First-principles data

| Crystal | Space group | Case | Method | Lowest ω_opt(Γ) (< 0 if imaginary) [cm⁻¹] |
|---|---|---|---|---|
| Cd8SSeTe6 | Pmm2 | - | Stillinger-Weber (force field) | 31.71 |
| MoTe2 | - | freestanding sheet | Stillinger-Weber (force field) | 116.8 |